Within r2SCAN with HSE06 band edges, TlCd(NO<sub>2</sub>)<sub>3</sub> (R3) is found to have a p type limit above valence band of 0.97 eV and a n type limit below conduction band of 1.66 eV.
GaVO<sub>4</sub> (Cmcm) was studied in r2SCAN with HSE06 band edges, where its p type limit above valence band equals 1.55 eV and its n type limit below conduction band equals 0.71 eV.
Within r2SCAN with HSE06 band edges, Er<sub>2</sub>HfS<sub>5</sub> (Pnma) is found to have a p type limit above valence band of 0.04 eV and a n type limit below conduction band of -0.27 eV.
Within r2SCAN with HSE06 band edges, olivine-type Mg<sub>2</sub>GeS<sub>4</sub> is found to have a p type limit above valence band of 0.38 eV and a n type limit below conduction band of 0.64 eV.
BeSeO<sub>3</sub>·H<sub>2</sub>O (P2<sub>1</sub>2<sub>1</sub>2<sub>1</sub>) was studied in r2SCAN with HSE06 band edges (remark: only lower bounds), where its p type limit above valence band equals 1.23 eV and its n type limit below conduction band equals 2.56 eV.
Within r2SCAN with HSE06 band edges, Mg2B2O5 (P-1) (remark: only lower bounds) is found to have a p type limit above valence band of 0.58 eV and a n type limit below conduction band of 1.55 eV.
Ga<sub>5</sub>As<sub>3</sub>S<sub>3</sub> (Pmm2) was studied in r2SCAN with HSE06 band edges, where its p type limit above valence band equals 0.23 eV and its n type limit below conduction band equals 0.24 eV.
benitoite-type KMgP<sub>3</sub>O<sub>9</sub> was studied in r2SCAN with HSE06 band edges (remark: only lower bounds), where its p type limit above valence band equals 0.46 eV.